First-principles data

monoclinic ScIn₇O₁₂ (space group C2/c) by r²SCAN -> bulk modulus 169 GPa
Si2ON2 (space group Imm2) by r²SCAN -> bulk modulus 125 GPa
CeYN2 (space group R-3m) by GGA-PBEsol -> bulk modulus 169 GPa
Zr3Ni3InSb2 (space group Imm2) by r²SCAN -> bulk modulus 131 GPa